Calculated properties

Q: What does r²SCAN give for Rb5K7Se6 (space group Amm2)?
A: The electronic contribution to the dielectric constant is 3.48.

Task: estimate the r²SCAN result for RbMgAs (space group P4/nmm).
Answer: crystal density 3.57 g cm⁻³, E_compound − E_competing phases -116 meV per atom and cohesive energy 2.60 eV atom⁻¹

Task: estimate the r²SCAN result for Ca2NiHg (space group Cmcm).
Answer: volume per atom 25 Å^3/atom

Q: What does r²SCAN+rVV10 give for RbTl2BSe3 (space group P2_1/c)?
A: The volume per atom is 29 Å^3/atom.

Q: What does r²SCAN give for AgHg2AsBr2 (space group Pna2_1)?
A: The m*_DOS,e is 0.19 m₀, the electron effective mass in the lightest direction is 0.17 m₀, the heaviest principal electron mass is 0.25 m₀, the vertical energy gap from the conduction band edge to the next band up is 1.51 eV, the hole density-of-states effective mass is 3.50 m₀ and the hole effective mass in the lightest direction is 1.90 m₀.

Q: What does HSE06 give for Sr2CaSi3P6 (space group I-42d)?
A: The calculated VBM–CBM gap is 1.9 eV.

Task: estimate the r²SCAN with independent particles and HSE06's gap, at long wavelengths result for Na3Hg6Sn4F23 (space group C2).
Answer: static birefringence Δn (IPA) 0.438 and zero-frequency IPA refractive index n(0) 1.76

Q: What does r²SCAN give for YPdSn (space group P63mc)?
A: The formation enthalpy is -0.9 eV atom⁻¹.